We ran PET-OMat-S (machine-learned potential) on Hf$_{4}$CAs$_{4}$ (space group I4/mmm, tetragonal) and found that its Hill-averaged shear modulus G$_{H}$ is 14.34 GPa, its E$_{Hill}$ is 40.72 GPa, its elastic stiffness constant C$_{11}$ is 135.8 GPa, its elastic stiffness constant C$_{12}$ is 76.39 GPa, its elastic stiffness constant C$_{13}$ is 56.34 GPa and its elastic stiffness constant C$_{33}$ is 118.8 GPa.
When VCo$_{3}$N (space group Pm$\bar{3}$m, cubic) (+1.5% equibiaxial strain in (001), other strain components zero) is calculated with PBE, the density of states N(E) averaged over approximately E$_{F}$ ± 0.2 eV is 1.081 states/eV per atom, the near-E$_{F}$ spin polarization is 37.67 %, the maximum local spin moment is 1.236 μB, the energy relative to the unstrained structure is 7.260 meV/atom and the average in-plane normal stress (+ tensile, − compressive) is 7.339 GPa.
We ran PET-OMat-S (machine-learned potential) on WC-type niobium nitride (remark: without LO-TO splitting) and found that its highest-frequency Γ mode without LO–TO splitting is 530 1/cm.
When La$_{2}$ScAlO$_{6}$ (space group I4/m, tetragonal) (+1.5% equibiaxial strain in (100)) is calculated with PBEsol, the length of lattice vector c is 7.970 Å, the theoretical density is 6.132 g/cm^3, the average nearest-neighbor distance is 2.045 Å, the shortest bond length from Sc to its first coordination sphere is 2.069 Å, the longest Sc–X distance (X = first-shell neighbor) is 2.082 Å and the lattice strain perpendicular to the (100) planes is -1.123 %.
When W$_{4}$Se$_{3}$Te$_{5}$ (space group P3m1, trigonal) (+1.6% equibiaxial strain in (0001)) is calculated with LDA, the theoretical electronic band gap is 0.45 eV.
We ran CHGNet 0.3.0 (machine-learned potential) on InGa$_{2}$PAs$_{2}$ (space group P3m1, trigonal) (uniaxially strained by -1.2% along [1$\bar{1}$00]) and found that its energy relative to the unstrained structure is 0.427 meV/atom and its uniaxial stress (tension positive) is -0.439 GPa.
We ran GFN1-xTB (tight binding) on Pb$_{4}$SeTe$_{3}$ (space group R$\bar{3}$m, rhombohedral) (uniaxially strained by +3% along [11$\bar{2}$0]) and found that its energy relative to the unstrained structure is 4.464 meV/atom and its uniaxial stress (tension positive) is 1.665 GPa.
When molybdenum (space group Im$\bar{3}$m, cubic) is calculated with r2SCAN, the density of states N(E) averaged over approximately E$_{F}$ ± 0.2 eV is 0.564 states/eV per atom, the mean carrier speed at the Fermi energy is 8.257 10⁵ m/s, the Hill-averaged shear modulus G$_{H}$ is 125.1 GPa, the E$_{Hill}$ is 325.9 GPa, the elastic stiffness constant C$_{11}$ is 491.9 GPa and the elastic stiffness constant C$_{12}$ is 165.7 GPa. In the lab, it shows a shear modulus of 125.6 GPa (bcc, polycrystal, 293 K), a Young's modulus of 324 GPa (wire), a C11 of 460 GPa (bcc, single crystal, 298 K) and a C12 of 172 GPa (cubic, single crystal, 298 K, adiabatic).
We ran PBEsol on KBiRu2O6 (space group Imm2) (-4.5% uniaxial strain along [001], other dimensions held) and found that its density of states N(E) averaged over approximately E$_{F}$ ± 0.2 eV is 0.606 states/eV per atom, its near-E$_{F}$ spin polarization is -8.82 % and its maximum local spin moment is 0.915 μB.
When TaRuIrCo (space group Pmmm, orthorhombic) is calculated with WC, the density of states N(E) averaged over approximately E$_{F}$ ± 0.2 eV is 0.855 states/eV per atom and the mean carrier speed at the Fermi energy is 3.855 10⁵ m/s.
We ran PBEsol on SnHfO$_{4}$ (space group Cmmm, orthorhombic) and found that its length of lattice vector a is 6.774 Å, its cell length b is 6.825 Å, its length of lattice vector c is 3.195 Å, its theoretical density is 8.122 g/cm^3 and its average nearest-neighbor distance is 2.073 Å.
We ran PBEsol on V$_{4}$Co$_{4}$N (space group Imm2, orthorhombic) (uniaxially strained by -2% along [010]) and found that its length of lattice vector a is 5.752 Å, its cell length b is 6.179 Å, its length of lattice vector c is 5.433 Å, its theoretical density is 7.800 g/cm^3, its average nearest-neighbor distance is 2.006 Å and its shortest bond length from N to its first coordination sphere is 1.831 Å.